{"compound": "LaRh3Ga2", "space_group": "P6/mmm, no. 191", "method": "DFT (r2SCAN)", "g(EF) [per eV per atom]": 0.53}
{"compound": "UH2I2Cl2", "space_group": "C2/m, no. 12", "method": "r²SCAN+rVV10", "effective density of states for holes at T = 300 K [cm^-3]": 2.3e+20, "separation of the two highest valence bands in the VBM spin channel [eV]": 0.12, "energy distance to the opposite-spin VBM [eV]": 1.16}
{"compound": "MnThBr", "space_group": "P-3m1", "method": "r²SCAN+rVV10", "calculated minimum direct energy gap [eV]": 0.14, "calculated SOC-corrected band gap [eV]": 0.07}
{"compound": "Na2MnU2(C2O4)6·4H2O", "space_group": "P-1, no. 2", "method": "r²SCAN+U", "average Bader volume of Na [Å3]": 9.4, "average Bader volume of Mn [Å3]": 10.4, "average Bader volume of U [Å3]": 15.7, "average Bader volume of H [Å3]": 1.8, "average Bader volume of C [Å3]": 5.0, "average Bader volume of O [Å3]": 15.7}
{"compound": "CsBeF3", "space_group": "Pnma", "method": "GW (G0W0 from r²SCAN)", "calculated band gap [eV]": 11.51}
{"compound": "Er3Ru2Ge3", "space_group": "Cmcm, no. 63", "method": "DFT (r2SCAN)", "formation energy per atom [eV/atom]": -0.87}
{"compound": "CsAg3F6", "space_group": "P1, no. 1", "method": "DFT (r2SCAN)", "average net Bader charge per Cs atom [e]": 0.93, "average net Bader charge per Ag atom [e]": 1.09, "average net Bader charge per F atom [e]": -0.70}
{"compound": "BaCaCu2Si2", "space_group": "P-3m1", "method": "DFT (r2SCAN)", "unscreened plasma frequency [eV]": 4.79, "Fermi velocity vF (rms) [×10⁵ m/s]": 5.35, "bulk resistivity × electron mean free path [×10⁻¹⁶ Ω m²]": 13.4, "ωp,min [eV]": 2.37, "ħω_p (max) [eV]": 5.62, "electrical resistivity times electron mean free path (ρ·λ) for transport along the best axis [×10⁻¹⁶ Ω m²]": 10.5}
{"compound": "BaLaInO4", "space_group": "P21/c", "method": "DFT (r2SCAN)", "electron effective mass [m_0]": 0.41}
{"compound": "K4Y3ThS8", "space_group": "R-3m, no. 166", "method": "r²SCAN+rVV10", "per-atom electron population of the occupied K(3p) states": 6.0, "occupied K 3p band centre relative to EF [eV]": -15.54, "per-atom electron population of the occupied Y(4d) states": 1.8, "per-atom electron population of the occupied Th(6d) states": 2.4, "per-atom electron population of the occupied Th(5f) states": 0.6, "occupied Th 5f band centre relative to EF [eV]": -3.91}
{"compound": "Hf3Rh2Pd", "space_group": "Cmmm, no. 65", "method": "DFT (r2SCAN)", "D(EF) with spin-orbit interaction [per eV per atom]": 0.85}
{"compound": "RbAcRhO3", "space_group": "C2/m, no. 12", "method": "hybrid DFT (HSE06)", "calculated band gap [eV]": 0.00}